compound, symmetry, system, method, result
MgGa2SiO6, R3, -, HSE06, calculated smallest direct gap 5.729 eV; median energy of the optical transitions 13.51 eV
triclinic H2 K1 O6 Rb1 S2, P1, +3% axial strain along [001] at fixed cross-section, r²SCAN, calculated smallest direct gap 5.399 eV
triclinic C₄₆H₅₄Si₂, P1̄, pressurized to 2 GPa, DD-RSH-CAM, calculated smallest direct gap 2.505 eV
monoclinic F8 I1 O2 Sb1, P2₁/c, pressurized to 6 GPa, r2SCAN+D3(BJ)-ATM, calculated smallest direct gap 3.402 eV